Within the study of doping limits (r²SCAN+rVV10, against HSE06's band edges), magnesite (MgCO3) [R-3c] is found to have a n-type doping limit below the conduction-band bottom of 1.79 eV and a p-type doping limit above the valence-band top of 0.28 eV.